DFT results

1. ZrHg2Sb (space group I-4m2), -0.8% biaxial strain in the (001) plane: HSE06 cell volume per atom 22.0 A^3/atom
2. MoPd (space group R-3m): PET-OMAD-S (machine-learned potential) formation enthalpy 0.09 eV per atom
3. potassium vanadium bromide (K$_2$VBr$_6$) (space group #225), ferromagnetic (001) planes stacked antiferromagnetically: HSE06 maximum atom-resolved spin moment 1.083 μ_B
4. intermetallic TiAlMo$_{12}$ (space group #10), under an applied pressure of 3 GPa: PET-OMAD-S (machine-learned potential) cell volume per atom 15.1 A^3/atom